## monoclinic In$_8$Al$_2$P$_8$BiSb [No. 6]
DFT (r2SCAN) results
ΔH$_f$: -0.32 eV atom⁻¹

## tetragonal Ag$_4$La$_3$SbO$_4$S$_4$ [No. 107]
MS2 results
electron effective mass: 0.67 m0

## monoclinic Mo$_5$Ru$_3$Ni$_2$ [No. 8], pressure: 10 GPa
r2SCAN+rVV10 results
mean atomic volume: 13.4 Å^3/atom

## Ti3Al7 [C2/m]
LAK results
electronic DOS in a window of about ±0.2 eV centered on the Fermi energy: 0.433 states/eV per atom